DFT results

We ran HISS on BaLaFeO4(100) surface (space group I4mm) (5.6 Å film) and found that its calculated band gap is 2.81 eV.
When Ca4AuAgN2 (space group Amm2) is calculated with PBEsol, the calculated band gap is 0.00 eV.